Calculated properties

When a neutral oxygen vacancy defect (next to 2 In and 1 Sb) in orthorhombic MoIn2SbO8 (Cmmm, No. 65) (24-atom cell, from the pure elements) is calculated with DFT-LDA (remark: not the ground state; doubtful: it includes the strain energy of another functional's geometry), the formation energy is 2.83 eV.